Task: estimate the r²SCAN+rVV10 result for Zn2TiSnN4 (Pmn21).
Answer: total magnetic moment per atom 0.00 Bohr magnetons per atom